Formula, Space group, System, Functional, Remark, Result
BiRhTe, P213, -, r2SCAN+rVV10, -, theoretical band gap Eg 0.2 eV
MgCoNi, Imma, -, r2SCAN, -, max. atomic moment 1.86 Bohr magnetons; magnetic polarization J 0.62 T; magnitude of the spin polarisation of the Fermi-level density of states 39 %; energy advantage of parallel spin alignment over the best alternative arrangement 25 meV per magnetic atom
orthoenstatite MgSiO3, -, Pb dopant on a Si site (PbSi), "r2SCAN, against HSE06's band edges", -, donor ionization energy 5.64 eV; acceptor level above the VBM 3.92 eV; depth ΔE of the deepest defect level from the closer of Ec and Ev 2.84 eV
alpha-Th, -, -, r2SCAN, -, formation energy per atom 0.0 eV/atom
Na2Au4Zn3, Cmcm, -, r2SCAN, -, net magnetic moment μ 0.0 μ_B/atom
Pb24ZrTi7O40, "P1, triclinic", -, r2SCANh, -, theoretical fundamental gap including spin–orbit effects 3.45 eV; ρ 7.65 g cm⁻³; E_compound − E_competing phases 48 meV/atom
ZnSb2F8, "C2/m, monoclinic", -, "r2SCAN+U, scaled to measurement", -, Mn²⁺ luminescence energy from r2SCAN+U 2.10 eV
MgHfN2, "I41/amd, tetragonal", -, "HSE06 with spin-orbit coupling where it matters, averaged at 300 K, over all directions", -, average hole effective mass (HSE06) 0.58 m₀
chalcopyrite ZnSnP2, -, (101)-oriented surface, r2SCAN, -, surface energy σ 0.8 J/m^2
Sr8CeZr7O24, "P-1, triclinic", -, r2SCAN0, -, V/N 14 Å^3/atom
YMoN3, "C2/c, monoclinic", vanadium dopant on a Mo site, "the study of a defect (r2SCAN, against HSE06's band edges)", -, "E_f(defect) at EF = (EV + EC)/2 for the most favorable chemical potentials 1.19 eV; formation energy of the defect on its preferred site (Fermi level at midgap, most favourable chemical potentials) 1.19 eV"
quartz-type BAsO4, "P3121, trigonal", -, r2SCAN, -, net magnetic moment μ 0.0 μ_B/atom
Ag8Zn16InGa7S32, I-42m, -, r2SCANh, -, theoretical fundamental gap including spin–orbit effects 2.64 eV; ρ 4.44 g cm⁻³; E_compound − E_competing phases 12 meV/atom
InGaGeS, "I212121, orthorhombic", (121)-oriented surface, r2SCAN, -, surface energy σ 0.6 J/m^2
BaSr2Y2Cu2PtO10, "Cm, monoclinic", start: r²SCAN, DFT (r2SCAN), -, band gap of the r2SCAN starting point for G0W0 1.44 eV
SrHg2, P6/mmm, (0001) surface, r2SCAN+rVV10, -, surface energy σ 0.8 J/m^2
Fe3Ir4, "I4/mmm, tetragonal", "neutral missing Fe atom (VFe), under iron-rich conditions", r2SCAN, -, defect formation energy 1.8 eV
Ba2NCl, "R-3m, rhombohedral", O dopant on a N site (ON), a hydrogen-like model (on r2SCAN+rVV10's band mass), a hydrogen-like estimate, deepest defect transition level measured from the nearer of the VBM and CBM (HSE06) 0.01 eV; dopant donor level below the CBM (HSE06) 0.01 eV
α-Mg2GeO4, -, -, a fit to the RPA's screening (on r2SCAN's bands), -, screening wave vector 1.42 Å⁻¹
CeCu4Al, "Cmmm, orthorhombic", -, r2SCAN, -, ρ 7.40 g cm⁻³; E_compound − E_competing phases -5 meV/atom; E_coh per atom 4.12 eV/atom; electronic DOS g(EF) 0.67 per eV per atom
SrPd2Zn9, "I41/amd, tetragonal", -, r2SCAN, -, net magnetic moment μ 0.0 μ_B/atom
Mn2Fe3Al4, "P-3m1, trigonal", (10-12)-oriented surface, r2SCAN, -, surface energy σ 1.9 J/m^2
ZrTa2C2, "Immm, orthorhombic", (010)-oriented surface, r2SCAN, -, "r2SCAN E_ads(H2, molecular) -0.22 eV"
Cs4MgBr6, "R-3c, rhombohedral", -, r2SCAN+rVV10, -, ρ 3.97 g cm⁻³; E_compound − E_competing phases 23 meV/atom; E_coh per atom 3.22 eV/atom